[HSE06 on r2SCAN geometries] amorphous InGaZnO4 (cooled at 270 K/ps), Ga atom (bonded to 4 O; 2.67 Å from the defect) at an O vacancy (charge +2; the missing O was bonded to 1 Ga and 2 Zn; nearest metals Zn at 2.2 Å, Zn at 2.4 Å, Ga at 2.5 Å, Ga at 2.7 Å and Ga at 2.7 Å) (remark: such values missed their lab check; a learned potential made the glass; includes a lasting rearrangement of the glass): ⁷¹Ga NMR quadrupolar coupling parameter C_Q = -24.2 MHz
[r²SCAN] amorphous InGaZnO_x (In/Ga/Zn molar ratio 1/2/1), Ga atom (bonded to 4 O and 1 H; to 5 O without the defect; 2.06 Å from the defect) at interstitial H (charge -1; as H on metal; nearest metals Zn at 1.5 Å, Ga at 2.1 Å, In at 3.3 Å, Zn at 3.4 Å and Ga at 3.5 Å) (remark: such values missed their lab check; a learned potential made the glass; usually not the lowest form at this charge; includes a lasting rearrangement of the glass): ⁷¹Ga NMR quadrupolar coupling parameter C_Q = -10.9 MHz, quadrupole asymmetry parameter η = 0.76
[LAK on r2SCAN geometries] amorphous InGaZnO_x (In/Ga/Zn molar ratio 1/3/6), Ga atom (bonded to 4 O; 3.03 Å from the defect) at an O vacancy (charge +2; the missing O was bonded to 2 Ga and 2 Zn; nearest metals Zn at 2.4 Å, Ga at 2.4 Å, Zn at 2.5 Å, Ga at 3.0 Å and Zn at 3.1 Å) (remark: such values missed their lab check; a learned potential made the glass): ⁷¹Ga NMR quadrupolar coupling parameter C_Q = 20.2 MHz
[HSE06 on r2SCAN geometries] amorphous InGaZnO_x (In/Ga/Zn molar ratio 2/2/1), Ga atom (bonded to 4 O; 3.86 Å from the defect) at interstitial H (charge +1; as a hydroxyl; nearest metals Ga at 2.4 Å, In at 2.5 Å, Ga at 2.7 Å, Ga at 2.8 Å and In at 3.2 Å) (remark: such values missed their lab check; a learned potential made the glass): ⁷¹Ga NMR quadrupolar coupling parameter C_Q = 18.8 MHz